Computed values

Calculations on Sr6TeSe2S3 (C2/m) with r²SCAN+rVV10 yield a square root of the a-axis mean-square displacement of Sr at 298 K of 0.096 Å, a b-axis RMS displacement of Sr at 298 K of 0.095 Å, a root-mean-square displacement of strontium along the c axis at 298 K of 0.096 Å, a square root of the a-axis mean-square displacement of Te at 298 K of 0.092 Å, a b-axis RMS displacement of Te at 298 K of 0.093 Å and a root-mean-square displacement of tellurium along the c axis at 298 K of 0.090 Å.

With r²SCAN+rVV10, we obtain for Ba2MnTeSe2 (Pnma) a square root of the a-axis mean-square displacement of Te at 298 K of 0.112 Å, a b-axis RMS displacement of Te at 298 K of 0.096 Å, a root-mean-square displacement of tellurium along the c axis at 298 K of 0.113 Å, a square root of the a-axis mean-square displacement of Se at 298 K of 0.107 Å, a b-axis RMS displacement of Se at 298 K of 0.114 Å and a root-mean-square displacement of selenium along the c axis at 298 K of 0.105 Å.

Calculations on BaTb2S4 (Pnma) with r²SCAN+rVV10 yield a square root of the a-axis mean-square displacement of S at 298 K of 0.093 Å, a b-axis RMS displacement of S at 298 K of 0.085 Å and a root-mean-square displacement of sulfur along the c axis at 298 K of 0.092 Å.

With r²SCAN, we obtain for ScPtP (Pnma) a square root of the a-axis mean-square displacement of P at 298 K of 0.081 Å, a b-axis RMS displacement of P at 298 K of 0.068 Å and a root-mean-square displacement of phosphorus along the c axis at 298 K of 0.069 Å.